orthorhombic Hf4FeI4 (Ibam) by r²SCAN+rVV10 -> formation energy from the elements -0.53 eV/atom
hexagonal TaSeS (P63mc) by rev-vdW-DF2 -> magnetic moment per atom 0.00 μ_B/atom